r2SCAN+SOC run on CdZn2S2Se (P63mc, hexagonal) (remark: doubtful: it includes the strain energy of another functional's geometry) finished: ΔHf = -0.9 eV atom⁻¹
SevenNet-l3i5 (machine-learned potential) run on ScFe2GeC (Cmcm, orthorhombic) finished: ΔHf = -0.4 eV atom⁻¹
LDA run on Cu2CdSnSTe3 (Cm, monoclinic), Se_Te (site 2 of 2), site fraction 1/12 (remark: doubtful: it includes the strain energy of another functional's geometry) finished: ΔE_sub = -0.3 eV
vdW-DF-cx run on Ti4NiCu (P4/mmm, tetragonal) finished: DOS near EF (about ±0.4 eV) = 0.795 states/eV per atom
r2SCAN+SOC run on LaZnAl (Pnma, orthorhombic), (010) surface, 9.3-Å-thick slab finished: theoretical energy band gap = 0.0 eV
SCAN+rVV10 run on TiBi (P4/nmm, tetragonal) finished: ΔHf = -0.2 eV atom⁻¹
r2SCAN run on InGaAl2O6 (R-3, rhombohedral), Sn_In, site fraction 1/4 finished: ΔE_sub = 2.3 eV
r2SCAN run on Sr2NiSi3 (Pmm2), Co substituting for Ni, 1 in 4 finished: a = 3.938 Å, b lattice parameter = 4.732 Å, unit-cell edge length c = 7.136 Å, mean distance between the dopant and its 3 nearest neighbours = 2.230 Å, atomic volume change ΔΩ/Ω0 = -0.041 %
r2SCAN run on V2Zn3HgGa2 (Fmmm, orthorhombic) finished: volume = 15 Å³ per atom
BEEF-vdW run on titanium trialuminide (TiAl3), film, in (111) orientation,, ca. 11 Å thick, outermost aluminum exchanged for iridium finished: work function Φ = 4.5 eV
HSE06 run on SrLaAuGe (F-43m, cubic), (110) surface, 5.3-Å-thick slab finished: E_vac − E_CBM = 2.5 eV
r2SCAN+SOC run on PtNi3Si4 (P21/m, monoclinic), Sn_Si (next to 6 Ni and 2 Si), site fraction 1/16 (remark: doubtful: it includes the strain energy of another functional's geometry) finished: ΔE_sub = 1.0 eV
rVV10+SOC run on CoAlGe (P4/nmm, tetragonal), (100) surface, 11.7-Å-thick slab finished: DOS near EF (about ±0.2 eV) = 0.533 states/eV per atom, maximum atom-resolved spin moment = 0.192 μB, magnitude of the largest atomic orbital magnetic moment = 0.005 μB
r2SCAN run on neptunium trihydride (NpH3) (P-3m1, trigonal), N_i⁰, calculated in a cell of 48 atoms finished: DOS near EF (about ±0.4 eV) = 0.325 states/eV per atom, total spin magnetic moment of the cell = 0.002 μB, maximum atom-resolved spin moment = 3.633 μB
HISS run on americium(II) iodide (AmI2) (P21/c, monoclinic), (001) surface, 7.6-Å-thick slab finished: ionization energy = 5.9 eV
PBEsol run on SnPb5S3Se3 (Cm) finished: reflectance at 589 nm = 55.71 %, optical constant n at 589 nm = 5.666, 589 nm extinction coefficient = 2.596, optical constant n at 193 nm = 1.024, 193 nm extinction coefficient = 1.439, E_onset (α = 10 μm⁻¹) = 1.111 eV